DFT (r2SCAN) gives Ca2Cu4Zn3Ga in P-4m2 a resistivity times mean free path along worst axis of 18.9 ×10⁻¹⁶ Ω m².

DFT (r2SCAN) gives SrCa5Ag6 in P2/m a states at the Fermi level of 0.81 per eV per atom.

DFT (r2SCAN) gives Nb3VMo8 in Immm a unscreened plasma energy of free electrons of 6.66 eV, a least unscreened plasma energy over polarisations of 6.39 eV, a lowest plasmon of 11.10 eV, a plasmonic quality −ε1/ε2 at 633 nm of 0.01, a sunlight absorbed by an opaque piece of 34 % and a daylight through a 10 nm film of 15 %.

DFT (r2SCAN) gives Hf2Ir3Zn2 in C2/m a plasma frequency of 3.89 eV, a rms Fermi velocity of 4.93 ×10⁵ m/s, a resistivity times mean free path of 17.4 ×10⁻¹⁶ Ω m², a lowest plasma frequency of 3.75 eV, a highest plasma frequency of 4.06 eV and a resistivity times mean free path along best axis of 15.6 ×10⁻¹⁶ Ω m².

DFT (r2SCAN) gives Sc3Se2 in Pnma a volume of 20.0 Å³/atom.

DFT (r2SCAN) predicts that NiUSe3 in Pnma has a calculated band gap of 0.00 eV.

r2SCAN+rVV10 gives Pb4HgCl8 in C2/m a mean Bader charge (Pb) of 1.33 e, a mean Bader charge (Hg) of 0.07 e and a mean Bader charge (Cl) of -0.67 e.

r2SCAN+U predicts that MgMnV4O12 in C2 has a mean Bader basin volume (Mg) of 5.2 Å³, a mean Bader basin volume (Mn) of 9.9 Å³, a mean Bader basin volume (V) of 7.5 Å³ and a mean Bader basin volume (O) of 16.4 Å³.

r2SCAN+U predicts that In3V2F9 in R-3c has an electrons per atom (filled shells, F 2p) of 5.6 and a band centre from the valence band top (filled shells, F 2p) of -4.72 eV.

DFT (r2SCAN) gives LaAu3Zn2 in Cmcm a width of hyperbolic range of 0.00 eV and a mean interband ε2 from 800 to 2500 nm of 48.

r2SCAN+rVV10 predicts that C16H11CdIN2O in P-1 has an elastic constant (C24) of -0.9 GPa, an elastic constant (C25) of -2.4 GPa, an elastic constant (C26) of 1.2 GPa, an elastic constant (C34) of -7.4 GPa, an elastic constant (C35) of 2.0 GPa and an elastic constant (C36) of -0.6 GPa.

r2SCAN+rVV10 gives InBi in I4/m a states at Fermi level with spin-orbit coupling of 0.49 per eV per atom.

r2SCAN+rVV10 predicts that BaLuAgSe3 in Cmcm has an electron mass (along a) of 0.35 m_e, an electron mass (along b) of 0.96 m_e and an electron mass (along c) of 1.0 m_e.

DFT (r2SCAN) gives titanium (Ti) in Ibam a resistivity times mean free path along worst axis of 33.7 ×10⁻¹⁶ Ω m².

DFT (r2SCAN) gives NaCd2ZnF8 in Cmmm a field gradient Vzz (Na) of 1.57 ×10²¹ V/m², a field gradient's asymmetry (Na) of 0.87, a quadrupole coupling size (Na) of 3.95 MHz, a highest NQR line (Na) of 2.21 MHz, a field gradient Vzz (Cd) of -6.68 ×10²¹ V/m² and a field gradient's asymmetry (Cd) of 0.78.

DFT (r2SCAN) gives La3RhPd2 in Cmmm a reflectance (450 nm) of 51 %, a reflectance (550 nm) of 56 %, a reflectance (633 nm) of 51 % and a reflectance (650 nm) of 50 %.

DFT (r2SCAN) predicts that Sc2AuZn in P4/mmm has a states at the Fermi level per eV per atom of its element (Sc 3d) of 0.49, a states at the Fermi level per eV per atom of its element (Au 5d) of 0.071 and a states at the Fermi level per eV per atom of its element (Zn 3d) of 0.007.

DFT (r2SCAN) gives Ag2NbO2(PO4) in C2/m a volume of 13.3 Å³/atom.

DFT (r2SCAN) gives CaZrAs2 in R-3m an elastic constant (C11) of 145 GPa, an elastic constant (C12) of 37.7 GPa, an elastic constant (C13) of 49.3 GPa, an elastic constant (C33) of 130 GPa, an elastic constant (C44) of 62.8 GPa and an elastic constant (C14) of 19.7 GPa.

DFT (r2SCAN) gives PtAuZn4 in C2/m a width of hyperbolic range of 0.00 eV and a mean interband ε2 from 800 to 2500 nm of 29.

r2SCAN+rVV10 gives Ba6Sb2AsI3 in C2/m a volume of 43.9 Å³/atom.

r2SCAN+rVV10 predicts that KBeVTe3 in P2_1/m has a mean spins with what they induce (V) of 2 μB.

DFT (r2SCAN) gives V2Rh3Pt3 in P-6m2 an absorption of a small sphere in water (400 to 700 nm) of 6.3 μm²/μm³ and an absorption of a small sphere in water (700 to 1350 nm) of 2.4 μm²/μm³.

r2SCAN + SOC gives Hg2BeTe3 in Cmc2_1 a valence spin splitting of 0.00 meV, a valence spin splitting coefficient α of 0.13 eV Å, a conduction spin splitting of 0.00 meV and a conduction spin splitting coefficient α of 0.33 eV Å.